First-principles data

[PBEsol ΔSCF on r²SCAN+rVV10 geometries] Ru(0001) with one fcc-bound H atom per top-layer Ru atom, surface Ru atom (bonded to 2 H and 9 Ru, and to C of the adsorbate; 0.1 Å above the adsorbate-free surface's top heavy atom) beside reacted C2H2 (turned into C2H3 (with H from the slab, on Ru)), surface coverage 0.99 nm⁻² (remark: other products may be lower): Ru 3d5/2 core-electron binding energy (CEBE) from EF on a scale anchored to one measured line = 279.98 eV, Ru 3d5/2 BE shift from the substrate signal = -0.01 eV